{"formula": "amorphous In-Ga oxide (In:Ga = 3:1)", "case": "In atom (bonded to 5 O; 3.56 Å from the defect) at interstitial H (charge +1; as a hydroxyl; nearest metals Ga at 2.5 Å, In at 2.5 Å, Ga at 2.7 Å, In at 2.7 Å and Ga at 3.0 Å)", "xc": "r²SCAN", "remark": "such values missed their lab check, which had only other elements; a learned potential made the glass; includes a lasting rearrangement of the glass; the sign means little, as η is near 1", "C_Q(¹¹⁵In) [MHz]": -192, "quadrupole asymmetry parameter η": 0.93}